DFT results

| compound | system | functional | electron affinity (EA) [eV] |
|---|---|---|---|
| cubic SrF2 | (111)-oriented surface, 10.1 Å film | HSE06@PBE | 1.2 |